When La6AlAs (space group P4/mmm) is calculated with DFT-PBE, the density of states within about 0.4 eV of the Fermi energy is 1.206 states/eV per atom.